Relaxed structures from a DFT study of N2 adsorbed on Ru(0001) precovered with 9.8 CO per nm²

They can include metastable forms and reference structures, such as a clean host or a free molecule. Learned potentials proposed many of the starting structures, and made any amorphous part.

A slab (C10N2O10Ru64), relaxed in rev-vdW-DF2 with the first 32 atoms held:
86
Lattice="10.8425 0 0 -5.4212 9.3898 0 0 0 22.5" pbc="T T F"
Ru 0 1.565 6
Ru 2.711 1.565 6
Ru 5.421 1.565 6
Ru 8.132 1.565 6
Ru -1.355 3.912 6
Ru 1.355 3.912 6
Ru 4.066 3.912 6
Ru 6.777 3.912 6
Ru -2.711 6.26 6
Ru 0 6.26 6
Ru 2.711 6.26 6
Ru 5.421 6.26 6
Ru -4.066 8.607 6
Ru -1.355 8.607 6
Ru 1.355 8.607 6
Ru 4.066 8.607 6
Ru 1.355 0.783 8.138
Ru 4.066 0.783 8.138
Ru 6.777 0.783 8.138
Ru 9.487 0.783 8.138
Ru 0 3.13 8.138
Ru 2.711 3.13 8.138
Ru 5.421 3.13 8.138
Ru 8.132 3.13 8.138
Ru -1.355 5.477 8.138
Ru 1.355 5.477 8.138
Ru 4.066 5.477 8.138
Ru 6.777 5.477 8.138
Ru -2.711 7.825 8.138
Ru 0 7.825 8.138
Ru 2.711 7.825 8.138
Ru 5.421 7.825 8.138
Ru 0.017 1.564 10.246
Ru 2.701 1.565 10.247
Ru -1.355 3.903 10.241
Ru 4.077 3.906 10.24
Ru -2.697 6.264 10.246
Ru 5.416 6.268 10.246
Ru -4.06 8.604 10.245
Ru -1.352 8.593 10.247
Ru 1.363 8.612 10.241
Ru 4.075 8.593 10.246
Ru 5.441 1.568 10.258
Ru 8.124 1.569 10.261
Ru 1.361 3.901 10.257
Ru 6.785 3.894 10.258
Ru -0.005 6.263 10.259
Ru 2.724 6.26 10.256
Ru 1.357 5.477 12.339
Ru 1.356 0.803 12.405
Ru 4.089 0.793 12.359
Ru 6.779 0.82 12.357
Ru 9.475 0.791 12.362
Ru 0.021 3.111 12.418
Ru 2.697 3.111 12.418
Ru 5.451 3.113 12.356
Ru 8.1 3.109 12.357
Ru -1.357 5.501 12.418
Ru 4.076 5.499 12.417
Ru 6.778 5.453 12.359
Ru -2.686 7.811 12.412
Ru -0.021 7.816 12.415
Ru 2.738 7.816 12.418
Ru 5.404 7.813 12.405
C -1.244 3.963 13.844
C 3.973 3.966 13.845
C 1.372 8.487 13.843
C 1.35 2.417 13.943
C -1.349 7.028 13.943
C 4.004 7.02 13.943
C -4.038 8.591 13.859
C 4.127 0.82 14.279
C 9.435 0.815 14.282
C 6.773 5.405 14.279
N 1.351 5.481 14.389
O -1.438 3.864 15.009
O 4.147 3.867 15.013
O -4.067 8.608 15.042
O 1.355 8.704 15.008
O 1.358 2.382 15.121
O -1.342 7.032 15.122
O 4.038 7.027 15.121
O 4.134 0.825 15.426
O 9.43 0.82 15.429
O 6.771 5.398 15.426
N 1.345 5.484 15.501

A slab (C10N2O10Ru64), relaxed in rev-vdW-DF2 with the first 32 atoms held:
86
Lattice="10.8425 0 0 -5.4212 9.3898 0 0 0 22.5" pbc="T T F"
Ru 0 1.565 6
Ru 2.711 1.565 6
Ru 5.421 1.565 6
Ru 8.132 1.565 6
Ru -1.355 3.912 6
Ru 1.355 3.912 6
Ru 4.066 3.912 6
Ru 6.777 3.912 6
Ru -2.711 6.26 6
Ru 0 6.26 6
Ru 2.711 6.26 6
Ru 5.421 6.26 6
Ru -4.066 8.607 6
Ru -1.355 8.607 6
Ru 1.355 8.607 6
Ru 4.066 8.607 6
Ru 1.355 0.783 8.138
Ru 4.066 0.783 8.138
Ru 6.777 0.783 8.138
Ru 9.487 0.783 8.138
Ru 0 3.13 8.138
Ru 2.711 3.13 8.138
Ru 5.421 3.13 8.138
Ru 8.132 3.13 8.138
Ru -1.355 5.477 8.138
Ru 1.355 5.477 8.138
Ru 4.066 5.477 8.138
Ru 6.777 5.477 8.138
Ru -2.711 7.825 8.138
Ru 0 7.825 8.138
Ru 2.711 7.825 8.138
Ru 5.421 7.825 8.138
Ru 5.434 1.562 10.248
Ru -1.361 3.903 10.223
Ru 4.081 3.903 10.222
Ru 6.785 3.903 10.249
Ru -4.06 8.604 10.249
Ru 1.361 8.617 10.222
Ru 0.021 1.568 10.25
Ru 2.701 1.571 10.255
Ru 8.129 1.567 10.25
Ru 1.364 3.903 10.267
Ru -2.689 6.267 10.251
Ru 0.001 6.259 10.268
Ru 2.723 6.257 10.267
Ru 5.412 6.265 10.255
Ru -1.35 8.585 10.251
Ru 4.074 8.587 10.25
Ru 1.361 0.771 12.347
Ru -2.716 7.828 12.345
Ru 5.434 7.826 12.346
Ru 4.042 0.762 12.368
Ru 6.783 0.802 12.408
Ru 9.514 0.767 12.369
Ru 0.017 3.114 12.414
Ru 2.695 3.109 12.407
Ru 5.444 3.117 12.421
Ru 8.119 3.115 12.406
Ru -1.359 5.5 12.411
Ru 1.363 5.473 12.355
Ru 4.076 5.501 12.407
Ru 6.783 5.508 12.368
Ru -0.021 7.816 12.41
Ru 2.733 7.818 12.413
C 6.718 2.369 13.941
C 1.333 2.496 13.913
C -1.32 3.906 13.87
C 4.116 3.887 13.871
C -1.214 6.961 13.915
C 3.927 6.983 13.913
C 1.378 8.585 13.871
C 3.982 0.727 14.285
C 9.551 0.745 14.287
C 6.786 5.574 14.285
N 1.368 5.47 14.402
O 1.355 2.306 15.076
O 6.765 2.349 15.118
O -1.355 3.912 15.053
O 4.064 3.915 15.053
O -1.372 7.053 15.08
O 4.102 7.062 15.076
O 1.356 8.606 15.054
O 3.96 0.716 15.432
O 9.56 0.739 15.435
O 6.786 5.596 15.433
N 1.369 5.47 15.513

A slab (C10N2O10Ru64), relaxed in rev-vdW-DF2 with the first 32 atoms held:
86
Lattice="10.8425 0 0 -5.4212 9.3898 0 0 0 22.5" pbc="T T F"
Ru 0 1.565 6
Ru 2.711 1.565 6
Ru 5.421 1.565 6
Ru 8.132 1.565 6
Ru -1.355 3.912 6
Ru 1.355 3.912 6
Ru 4.066 3.912 6
Ru 6.777 3.912 6
Ru -2.711 6.26 6
Ru 0 6.26 6
Ru 2.711 6.26 6
Ru 5.421 6.26 6
Ru -4.066 8.607 6
Ru -1.355 8.607 6
Ru 1.355 8.607 6
Ru 4.066 8.607 6
Ru 1.355 0.783 8.138
Ru 4.066 0.783 8.138
Ru 6.777 0.783 8.138
Ru 9.487 0.783 8.138
Ru 0 3.13 8.138
Ru 2.711 3.13 8.138
Ru 5.421 3.13 8.138
Ru 8.132 3.13 8.138
Ru -1.355 5.477 8.138
Ru 1.355 5.477 8.138
Ru 4.066 5.477 8.138
Ru 6.777 5.477 8.138
Ru -2.711 7.825 8.138
Ru 0 7.825 8.138
Ru 2.711 7.825 8.138
Ru 5.421 7.825 8.138
Ru 2.72 1.56 10.238
Ru 8.137 1.564 10.242
Ru 4.058 3.913 10.247
Ru 2.718 6.241 10.237
Ru 0.003 6.255 10.242
Ru 5.429 6.255 10.247
Ru -4.072 8.612 10.246
Ru 1.343 8.613 10.243
Ru 4.087 8.609 10.236
Ru 5.427 1.55 10.253
Ru 0.007 1.557 10.266
Ru -1.356 3.912 10.275
Ru 1.367 3.909 10.265
Ru 6.796 3.914 10.254
Ru -2.703 6.241 10.254
Ru -1.34 8.609 10.253
Ru 2.715 7.824 12.327
Ru 1.341 0.762 12.407
Ru 4.093 0.766 12.422
Ru 6.764 0.768 12.42
Ru 9.51 0.762 12.424
Ru -0.014 3.14 12.366
Ru 5.444 3.141 12.361
Ru 2.72 3.151 12.402
Ru 8.13 3.169 12.354
Ru -1.39 5.457 12.353
Ru 1.383 5.465 12.422
Ru 4.053 5.462 12.415
Ru 6.807 5.458 12.356
Ru -2.711 7.797 12.361
Ru 0.006 7.843 12.422
Ru 5.427 7.839 12.41
C 8.169 1.492 13.838
C 0.087 6.269 13.84
C 5.353 6.292 13.84
C -0.02 0.08 13.944
C 2.716 1.55 13.862
C 2.648 4.708 13.943
C 5.369 0.02 13.952
C 5.468 3.165 14.282
C -2.721 7.758 14.281
C 2.707 7.84 14.255
N -0.031 3.153 14.399
O 2.695 1.579 15.045
O 8.139 1.718 15.002
O -0.126 6.178 15.003
O 5.513 6.211 15.011
O 0.003 0.035 15.122
O 5.409 0.002 15.129
O 2.688 4.691 15.121
O 5.466 3.172 15.429
O -2.729 7.755 15.428
O 2.7 7.846 15.402
N -0.033 3.156 15.51

A slab (C10N2O10Ru64), relaxed in rev-vdW-DF2 with the first 32 atoms held:
86
Lattice="10.8425 0 0 -5.4212 9.3898 0 0 0 22.5" pbc="T T F"
Ru 0 1.565 6
Ru 2.711 1.565 6
Ru 5.421 1.565 6
Ru 8.132 1.565 6
Ru -1.355 3.912 6
Ru 1.355 3.912 6
Ru 4.066 3.912 6
Ru 6.777 3.912 6
Ru -2.711 6.26 6
Ru 0 6.26 6
Ru 2.711 6.26 6
Ru 5.421 6.26 6
Ru -4.066 8.607 6
Ru -1.355 8.607 6
Ru 1.355 8.607 6
Ru 4.066 8.607 6
Ru 1.355 0.783 8.138
Ru 4.066 0.783 8.138
Ru 6.777 0.783 8.138
Ru 9.487 0.783 8.138
Ru 0 3.13 8.138
Ru 2.711 3.13 8.138
Ru 5.421 3.13 8.138
Ru 8.132 3.13 8.138
Ru -1.355 5.477 8.138
Ru 1.355 5.477 8.138
Ru 4.066 5.477 8.138
Ru 6.777 5.477 8.138
Ru -2.711 7.825 8.138
Ru 0 7.825 8.138
Ru 2.711 7.825 8.138
Ru 5.421 7.825 8.138
Ru 2.72 1.574 10.249
Ru 6.788 3.907 10.236
Ru 0.017 6.255 10.249
Ru 5.425 6.255 10.245
Ru -1.36 8.598 10.232
Ru 4.071 8.612 10.236
Ru -0.01 1.56 10.262
Ru 5.415 1.56 10.255
Ru 8.151 1.57 10.258
Ru -1.362 3.897 10.26
Ru 1.364 3.907 10.255
Ru 4.065 3.885 10.255
Ru -2.714 6.265 10.253
Ru 2.694 6.267 10.26
Ru -4.057 8.595 10.251
Ru 1.358 8.596 10.255
Ru 2.715 3.122 12.343
Ru 1.355 5.479 12.342
Ru 1.352 0.78 12.366
Ru 4.057 0.803 12.42
Ru 6.813 0.8 12.372
Ru 9.478 0.795 12.352
Ru -0.017 3.118 12.402
Ru 5.397 3.111 12.433
Ru 8.133 3.115 12.35
Ru 4.02 5.446 12.364
Ru -1.357 5.47 12.364
Ru 6.772 5.497 12.429
Ru -2.728 7.815 12.383
Ru 0.014 7.805 12.42
Ru 2.682 7.806 12.435
Ru 5.437 7.808 12.425
C 4.178 2.261 13.928
C 6.692 3.973 13.855
C 1.333 7.185 13.929
C 4.093 8.495 13.851
C -1.225 8.67 13.873
C 6.558 6.915 13.962
C 1.429 0.647 14.272
C 6.9 0.852 14.29
C 3.893 5.378 14.278
C -1.446 5.606 14.27
N -0.031 3.116 14.41
O 6.886 3.857 15.02
O 4.078 8.734 15.013
O 4.004 2.353 15.091
O 1.328 6.981 15.091
O 6.643 6.966 15.135
O -1.33 8.62 15.05
O 1.474 0.565 15.417
O 6.927 0.868 15.438
O 3.839 5.35 15.425
O -1.497 5.688 15.415
N -0.042 3.109 15.525

A slab (C10N2O10Ru64), relaxed in rev-vdW-DF2 with the first 32 atoms held:
86
Lattice="10.8425 0 0 -5.4212 9.3898 0 0 0 22.5" pbc="T T F"
Ru 0 1.565 6
Ru 2.711 1.565 6
Ru 5.421 1.565 6
Ru 8.132 1.565 6
Ru -1.355 3.912 6
Ru 1.355 3.912 6
Ru 4.066 3.912 6
Ru 6.777 3.912 6
Ru -2.711 6.26 6
Ru 0 6.26 6
Ru 2.711 6.26 6
Ru 5.421 6.26 6
Ru -4.066 8.607 6
Ru -1.355 8.607 6
Ru 1.355 8.607 6
Ru 4.066 8.607 6
Ru 1.355 0.783 8.138
Ru 4.066 0.783 8.138
Ru 6.777 0.783 8.138
Ru 9.487 0.783 8.138
Ru 0 3.13 8.138
Ru 2.711 3.13 8.138
Ru 5.421 3.13 8.138
Ru 8.132 3.13 8.138
Ru -1.355 5.477 8.138
Ru 1.355 5.477 8.138
Ru 4.066 5.477 8.138
Ru 6.777 5.477 8.138
Ru -2.711 7.825 8.138
Ru 0 7.825 8.138
Ru 2.711 7.825 8.138
Ru 5.421 7.825 8.138
Ru 5.414 1.567 10.246
Ru 1.358 3.908 10.242
Ru 4.074 3.894 10.236
Ru 6.784 3.908 10.247
Ru -2.716 6.266 10.246
Ru 2.699 6.267 10.243
Ru 5.441 6.263 10.236
Ru -1.346 8.602 10.237
Ru 4.072 8.607 10.242
Ru 0 1.566 10.275
Ru 2.722 1.562 10.265
Ru 8.152 1.567 10.253
Ru -1.347 3.894 10.253
Ru 0.016 6.263 10.253
Ru -4.058 8.599 10.265
Ru 1.361 8.593 10.253
Ru 4.069 5.475 12.327
Ru 1.339 0.791 12.366
Ru 4.076 0.804 12.406
Ru 6.8 0.795 12.361
Ru 9.486 0.822 12.352
Ru -0.036 3.111 12.353
Ru 2.739 3.119 12.423
Ru 5.41 3.117 12.412
Ru 8.163 3.112 12.356
Ru -1.354 5.451 12.36
Ru 1.361 5.495 12.421
Ru 6.782 5.494 12.414
Ru -2.725 7.805 12.405
Ru 0.027 7.809 12.421
Ru 2.697 7.81 12.422
Ru 5.444 7.807 12.422
C 1.442 3.916 13.84
C 6.714 3.952 13.84
C 4.103 8.528 13.84
C 3.989 2.33 13.944
C -4.094 7.106 13.943
C -1.347 8.605 13.862
C 1.314 7.072 13.951
C 6.826 0.82 14.281
C -1.361 5.416 14.281
C 4.059 5.478 14.255
N 1.32 0.8 14.398
O 1.23 3.828 15.003
O 6.87 3.857 15.011
O -1.37 8.614 15.046
O 4.076 8.758 15.004
O 4.036 2.329 15.122
O 1.347 7.049 15.129
O -4.068 7.072 15.121
O 6.826 0.825 15.428
O -1.366 5.413 15.428
O 4.053 5.479 15.402
N 1.318 0.8 15.51
